* HfSiO4 in Imm2, No. 44, at 7.5 GPa: DFT-PBE directionally averaged hole effective mass (harmonic mean) 2.284 m_e